DFT results

[r2SCAN+rVV10] unsupported (101) nanosheet comprising 8 cationic layers of orthorhombic Pca21-ZrO2, 1×2 slab, polar c axis, 1 added F⁻ at the positive face and as many F on O sites at the negative face per 74 Å² cell (remark: not checked against measurements; the bare film is only metastable): IP − IP_bare (each from the bulk valence band edge and averaged over both faces) = 0.66 eV